Simulation summary

CHF3 adsorbed on bare hexagonal La2O3(0001), coverage 0.83 per nm², intact by r2SCAN+rVV10 => shortest F-La bond length between adsorbate and surface 2.95 Å, largest change in C–F bond distance upon adsorption 0.014 Å, largest change in C–H bond distance upon adsorption -0.004 Å